Sc<sub>6</sub>GeSe<sub>2</sub>S<sub>3</sub> (No. 12), substitutional Lu impurity at the Sc site (LuSc) (site 2 of 2), 1 in 18 by r²SCAN → density of states within about 0.4 eV of the Fermi energy 0.443 states/eV per atom